Computed values

In3SbTe2 (space group Immm), at 0.5 GPa
functional: DFT (r2SCAN)
volume: 29.1 Å³/atom